Formula & Space group & Functional & Result \\
\hline
HgZnS2 & I-42d & r2SCAN & mean on site force constant (Hg) 69 N/m; mean on site force constant (Zn) 104 N/m; mean on site force constant (S) 133 N/m \\
Sr2Te3O8 & C2/c & r2SCAN & mean on site force constant (Sr) 125 N/m; mean on site force constant (Te) 488 N/m; mean on site force constant (O) 203 N/m \\